First-principles data

crystal; space group; case; functional; result
c-diindium trioxide; -; Mg-for-In substitution adjacent to a vacancy on the O sublattice; r2SCAN; "lowest energy found relative to the nearest-neighbour configuration for defects 3.83 Å apart in charge state +1 0.48 eV; lowest energy found relative to the nearest-neighbour configuration for defects 4.03 Å apart in charge state +1 0.50 eV; lowest energy found relative to the nearest-neighbour configuration for defects 4.28 Å apart in charge state +1 0.53 eV; lowest energy found relative to the nearest-neighbour configuration for defects 4.3 Å apart in charge state +1 0.52 eV; lowest energy found relative to the nearest-neighbour configuration for defects 4.31 Å apart in charge state +1 0.48 eV; lowest energy found relative to the nearest-neighbour configuration for defects 4.34 Å apart in charge state +1 0.49 eV"
PuPS4; #2; -; r2SCAN+rVV10; "P–S nearest-neighbor distance 2.00 Å; Pu–S nearest-neighbor distance 2.78 Å"
Ba3Si2B6O16; #2; (010) slab, outermost layer Ba, subsurface O; r2SCAN; surface formation energy 0.74 J/m^2
MgCd2Te3; Cc; Li on Cd's site, site 4a at 0.0 0.42 0.0, in the growth that favours it most; r2SCAN+rVV10 with HSE06 band edges; "formation energy E_f of the defect with charge +1 for a Fermi level at the top of the valence band 1.27 eV; formation energy E_f of the defect with charge 0 for a Fermi level at the top of the valence band 1.20 eV; formation energy E_f of the defect with charge -1 for a Fermi level at the top of the valence band 1.30 eV"
wurtzite-stannite HgCu2GeS4; #31; (110) slab, outermost layer HgS, subsurface CuS, from the bulk band edges; HSE06; valence band maximum below the vacuum level 5.51 eV
MgPSeS2; #12; Cl-for-S substitution; r2SCAN+rVV10 with HSE06 band edges; "E_ZPL (hole capture, initial charge -1) 1.81 eV; lattice relaxation energy for hole capture by the -1 charge state 0.57 eV; average phonon energy for hole capture in charge state -1 30 meV; S (Huang–Rhys, lower bound) for h⁺ capture at q = -1 19.0; classical activation energy for non-radiative capture of a hole by the defect with charge -1 0.68 eV; vertical emission energy for radiative hole capture by the -1 state 1.25 eV"
SrNb2O6; P21/c; (012) surface, ending in 2 O over SrO2; r2SCAN; "E − E_VBM of occupied surface states 0.44 eV; mean tensile surface stress (τ_11 + τ_22)/2 1.7 N/m"
La8SnBi5; I-4; (101) surface, ending in Bi over LaBi and, on the other side, ending in La over Bi and 2 La; r2SCAN+rVV10; "avg. surface energy γ_s 0.97 J/m^2; average tensile surface stress (τ_11 + τ_22)/2 0.4 N/m"